Computed values

[revPBE0] In₄AlAs₅ in Imm2: calculated lowest direct band-gap energy E_dir = 1.330 eV